[r2SCAN+rVV10] clean W(110) surface, tetraisopropoxohafnium adsorbed on a full inhibitor layer of butanethiol (bound by BuSH → C4H9* + S* + ½ H2; 2.7 per nm²), 1.48 nm² supercell (remark: not checked against measurements): non-dissociative adsorption energy (negative if bound) = -1.00 eV
[HSE06 + Boltzmann transport with a constant relaxation time] D1a MoNi₄, cell and coordinates from the r²SCAN meta-GGA (remark: the same calculation in r2SCAN missed its lab check on Hall coefficients for a constant mean free path): low-field ordinary Hall constant at 295 K for a field applied along the a direction (positive if hole-like) = 2.25 ×10⁻¹⁰ m³/C, normal Hall coefficient at 295 K in a weak magnetic field parallel to c (negative for n-type conduction) = 0.778 ×10⁻¹⁰ m³/C, 295 K ordinary Hall coeff. (low field, avg. over directions, − for electrons, + for holes) = 1.76 ×10⁻¹⁰ m³/C
[RPBE] fluorine at the coincidence interface of iridium (111) with silicon-terminated 3C-SiC(111), interfacial solute density of one atom per 0.77 nm², 4:3 surface cells in coincidence at 30°, SiC side strained by 1.9% and 1.9% (remark: not checked against measurements; an idealized interface, with no sites tried inside the SiC): ΔE_seg for the most stable segregation site, bulk Ir substitutional reference (negative = attractive) = -2.48 eV
[r2SCAN on HSE06 geometries] beta-Si₃N₄, N monovacancy, charge -2, spin 1/2, on the N site with 3 Si at a mean 1.74 Å, about Cs symmetry, nucleus: N with 3 Si at 1.71 to 1.82 Å, 3.79 Å from the atom with the most spin, mean of 2 alike (remark: in a test radical the isotropic part was over 25% off the all-electron value): ¹⁴N isotropic hyperfine coupling constant = 39.6 MHz, ¹⁴N anisotropic hyperfine constant b (A∥ = a + 2b) = 1.69 MHz
[r2SCAN+rVV10 on rev-vdW-DF2 geometries] one vanadium atom on an unsupported 1H-phase TaS₂ monolayer with one sulfur vacancy on the upper side (remark: not checked against measurements; noisy, as this method makes the sheet falsely magnetic): Ea for penetration of the sheet from above, from the landing site = 2.26 eV, activation energy for passing through the sheet from below, starting from the landing site = 2.37 eV
[r2SCAN+rVV10//rev-vdW-DF2] the reaction AlH(N(CH3)2)2* → Al(N(CH3)2)2* + H* on Al-terminated θ-CuAl2(001) (remark: the same calculation in rev-vdW-DF2 missed its lab check): ETS − EIS, with the adsorbed reactant as initial state = 1.01 eV, ETS − E(gas-phase reactant) = -1.93 eV
[LDA] rutile TiO₂ with 1 Ti replaced by Ge in a supercell of 8 formula units, fully strained (101) epi film on RuO₂, SG P-1, ideal rutile axes, single domain, 0 K, const. strain (remark: the same calculation in r2SCAN+rVV10 missed its lab check; undoped rutile TiO2 comes out much too soft): out-of-plane εr between E = −1 and +1 MV/cm = 162, induced polarization along the film normal at E = 1 MV/cm = 14.26 μC/cm2, volumetric energy storage density (ESD) at 1 MV/cm applied across the film thickness = 6.98 J/cm³
[GGA-PBEsol] a 3-atom Sn cluster on bare α-Al2O3(0001), unreacted with the surface (remark: the same calculation in r2SCAN+rVV10 missed its lab check): energy of the heaped or upright form less the flat-lying form = 1.10 eV
[r2SCAN+rVV10] Hf₀.₅Zr₀.₅O₂ + 6.25 at.% Sc (cation basis), orthorhombic Pbca, antipolar, with 1.56% of O sites empty to balance the dopant charge, in-plane cell vectors of the polar phase's (111) plane scaled by -3% biaxial strain, own orientation of lowest energy, one special quasi-random Hf₁₅Zr₁₅Sc₂O₆₃ cell (remark: not checked against measurements): shortest pseudocubic lattice parameter = 4.970 Å, intermediate edge length of the pseudocubic cell = 5.021 Å, longest edge of the pseudocubic cell = 5.172 Å
[dielectric-dependent range-separated hybrid r2SCAN] CH on Te's site in free-standing monolayer GaTe (remark: a charge is only barely stable): favored charge state with the Fermi energy at the gap centre = -1 e, most positive stable charge state = 1 e, most negative stable charge state = -1 e
[r2SCAN+rVV10//rev-vdW-DF2] H₂O on the (111) surface of platinum (remark: the same calculation in rev-vdW-DF2 missed its lab check): adsorption energy, with more negative values meaning stronger binding = -0.54 eV
[r2SCAN on r2SCAN+rVV10 geometries] hydrogenated amorphous silicon nitride (SiN:H) with 20% H (modelled as Si44N62H26), one H2O molecule, at one cell's bottleneck, centred 0.76 Å from the nearest atom of the undisturbed glass, closest contact H to H 1.76 Å (remark: not checked against measurements; the glass is a bond-switching model; for the intact gas, which may also react with the glass; the gas reacts beyond the saddle): percolation barrier for permeation through the glass, measured from the free gas = 2.85 eV, energy barrier for diffusion along the easiest path through the glass (highest point minus lowest-energy site) = 3.55 eV